germanium (Ge), Ag<sub>Ge</sub> defect, at the measured lattice, charge -2, spin 1/2, about Cs symmetry, nucleus: Ag with 4 Ge at 2.43 to 2.48 Å, part of the defect, 2.48 Å from the atom with the most spin by r2SCAN on HSE06 geometries (remark: transition-metal guests' couplings missed their lab check; probably depends on the cell's size; sensitive to the k-mesh; rough, as it's sensitive to the k-mesh; the orbital term is left out, and may be large) => isotropic ¹⁰⁷Ag hyperfine coupling a 13.3 MHz, axial ¹⁰⁷Ag hyperfine coupling b (A∥ = a + 2b) -12.9 MHz